Simulation summary

1. Sc9Ru4Rh3 intermetallic (Pm-3m): r²SCAN heat of formation -0.7 eV atom⁻¹
2. barium iron iodide BaFeI4 (I-42m): r²SCAN heat of formation -1.2 eV atom⁻¹
3. Rb(HF)F·H2O (P21): r2SCAN+rVV10 heat of formation -1.8 eV atom⁻¹
4. potassium titanium tantalum oxide KTiTaO5 (P21/m): r2SCAN+U heat of formation -3.0 eV atom⁻¹
5. Na2SnCl4 (Imma): r²SCAN heat of formation -1.6 eV atom⁻¹
6. LiAl(PO4)(OH) (P-1): r2SCAN+rVV10 heat of formation -2.6 eV atom⁻¹
7. LiHS (C2): r²SCAN heat of formation -0.9 eV atom⁻¹ [experiment: LiHS (phase not stated): formation enthalpy -60.1 kcal/mol (298 K)]
8. BaGe2 (P63mc): r²SCAN heat of formation -0.5 eV atom⁻¹